DFT results

Formula; Symmetry; Case; Theory; Remark; Net spin moment of the cell [μB]; Largest spin moment on one atom [μB]
In₅Ga₃Se₄S₄; P3m1; neutral gallium vacancy defect (site 2 of 3), 48-atom cell; r2SCAN+D3(BJ); doubtful: the moment doesn't fit the electron count, so bands are partly filled on this k-mesh; 0.877; 0.083
Na₂ScCrO₄; P2/m; neutral oxygen vacancy defect (3-fold site), 32-atom cell; DFT-LDA; -; 12; 3.072
Rb2GeCl4Br2; I4/mmm; neutral Ge vacancy, 36-atom cell; GAM; -; 3.999; 0.635
ZrSn2S2Se4; P3m1; Bi substituting for Sn (next to 3 S and 3 Se), 1 in 8; r2SCAN+D3(BJ); doubtful: the moment doesn't fit the electron count, so bands are partly filled on this k-mesh; 0.556; 0.051
chalcopyrite AgGaSe₂; -; gold-for-gallium substitution, 1 in 8; TM; doubtful: the moment doesn't fit the electron count, so bands are partly filled on this k-mesh; 0.532; 0.057
Rb₂MnSe₂; Ibam; copper-for-manganese substitution, 1 in 6; DFT (PBEsol); not the ground state; 24; 4.192
Sr₃Ga₃Ge₂TaO₁₄; P321; iron-for-germanium substitution, 1 in 4; r2SCAN+rVV10; -; 4; 2.984
MnPdO₄; P1̄; chromium-for-manganese substitution, 1 in 6; r2SCAN+rVV10; -; 1; 2.521
Co₃Se₄O₁₀Cl₂; C2/m; lithium-for-cobalt substitution (site 1 of 2), 1 in 6; vdW-DF2; doubtful: the moment doesn't fit the electron count, so bands are partly filled on this k-mesh; 13.64; 2.547
thortveitite-type Sc2Ge2O7; C2/m; Mn substituting for Ge, 1 in 6; r2SCAN meta-GGA; -; 3; 2.411
TlSnBr3; R3c; Hg substituting for Tl, 1 in 6; DFT (PBEsol); doubtful: the moment doesn't fit the electron count, so bands are partly filled on this k-mesh; 0.542; 0.069
KCr₃S₅; C2/m; cadmium-for-chromium substitution (site 1 of 4), 1 in 12; r2SCAN meta-GGA; not the ground state; 32; 2.975